| Compound | Symmetry | Theory | Rigidity modulus [GPa] | Young's modulus [GPa] |
|---|---|---|---|---|
| Co-Pt compound Co5Pt4 | No. 123 | r²SCAN | 58 | 161 |
| HgSn6As18 | R-3m | r2SCAN+rVV10 | 19 | 48 |
| Zr3Cu2P4 | R-3m | r²SCAN | 72 | 184 |
| Pb15Zr16PoO48 | P1 | r²SCAN | 53 | 133 |
| CuMg4Zn12Be2AlTe20 | No. 1 | r²SCAN | 23 | 59 |
| NaCa3AlAs2Se2 | C2/c | r2SCAN+rVV10 | 34 | 83 |
| V-Ni-Pt-Au compound VNi4Pt6Au3 | No. 123 | r²SCAN | 55 | 153 |
| Ti-Tc-Ni-Ga compound Ti2TcNi2Ga | No. 164 | r²SCAN | 65 | 175 |
| PbMg2ZrO6 | R3 | r²SCAN | 69 | 180 |
| tantalum nickel telluride Ta4Ni17Te4 | No. 99 | r²SCAN | 55 | 143 |
| GeSe | No. 40 | r2SCAN+D4 | 14 | 35 |
| samarium niobium oxide SmNb3O9 | No. 33 | r²SCAN | 94 | 240 |
| titanium tantalum sulfide TiTa3S6 | No. 63 | r2SCAN+rVV10 | 69 | 168 |
| yttrium nickel germanide YNi4Ge | No. 66 | r²SCAN | 69 | 180 |
| Sc35GeN31 | No. 99 | r²SCAN | 121 | 295 |
| Ba2Sc8Mg3Ir5 | I4/mmm | r²SCAN | 16 | 39 |
| HgF2·H2O | No. 11 | r2SCAN+rVV10 | 15 | 41 |
| potassium cadmium telluride K2Cd3Te4 | No. 164 | r2SCAN+rVV10 | 12 | 32 |
| Hf-Ta-Ga compound HfTaGa6 | No. 123 | r2SCAN+rVV10 | 98 | 236 |
| indium aluminum antimonide InAl3Sb4 | No. 31 | r2SCAN+rVV10 | 29 | 74 |
| sodium tantalum tungsten nitride NaTaW2N4 | No. 194 | r²SCAN | 161 | 397 |
| NaZrSb | P4/nmm | r²SCAN | 16 | 43 |
| indium niobium oxide InNb3O8 | No. 2 | r2SCAN+rVV10 | 20 | 53 |
| hafnium germanide HfGe2 | No. 180 | GGA-PBEsol | 93 | 226 |